tetragonal Na₂CuAsS₄ in I4̄ by DFT-r2SCAN -> density 2.93 g/cm³, energy above competing phases 28 meV/atom, cohesive energy 3.28 eV/atom
hexagonal MgNb₂N₃ in P6₃/mcm by r²SCAN, with independent particles -> film's extinction coefficient k at 248 nm 1.65, film's refractive index n at 248 nm 2.72
LiGeBO3 in P63 by DFT-HSE06 -> electronic permittivity 2.66, lowest optical vibration at Γ 37 cm⁻¹, highest vibration at Γ, with the longitudinal shift 1396 cm⁻¹
orthorhombic Cu₂AlO₃ in Pmmn by r²SCAN+U+rVV10 -> volume 10.7 Å³/atom
tetragonal KBeBAs₂ in I4̄m2 by r²SCAN+rVV10 -> computed band gap 0.00 eV
FeAuO2 in R-3m by r²SCAN+U -> density 9.46 g/cm³, energy above competing phases 23 meV/atom
trigonal Y₃CN in P3m1 by DFT-r2SCAN -> formation energy -0.99 eV/atom
monoclinic WSeS in Cm by r²SCAN+rVV10 -> lattice thermal conductivity in r2SCAN with dispersion forces at 300 K in the best direction 81.0 W/(m K)
orthorhombic HgZn₃ in Pnma by DFT-r2SCAN -> formation energy 0.10 eV/atom
monoclinic Si₂Te₃ in C2 by DFT-HSE06 -> computed least direct gap 2.01 eV, density 4.11 g/cm³, energy above competing phases 29 meV/atom; vs measured: Si2Te3 (hexagonal, P-31c): band gap 1.89 eV, density 4.53 g/cm³ (X-ray)
monoclinic ThPt₁₅In₂Sn₂ in P2/m by DFT-r2SCAN -> shear modulus 59 GPa, Young's modulus 162 GPa
orthorhombic ScMoBC(101) surface in Cmcm by DFT-PBEsol -> surface energy 1.99 J/m2
monoclinic Ni₂RhIr₂ in C2/m, wavelength: 633, thickness: 10 by r²SCAN+rVV10 -> least plasma energy over polarisations 3.36 eV, ratio of the second-greatest to the greatest of the three principal plasma energies 0.65, reflectance at 633 nm 76 %, plasmonic quality −ε1/ε2 at 633 nm 0.71, lightness L* 89, redness a* 0.00
tetragonal LiSr₂AlBi₂H₂ in P4̄m2 by DFT-HSE06 -> computed band gap 1.05 eV
hexagonal BiNb₃S₆ in P6₃22 by DFT-r2SCAN -> bulk modulus 79 GPa
hexagonal W₅PtC₄ in P6̄m2 by DFT-r2SCAN -> bulk modulus 371 GPa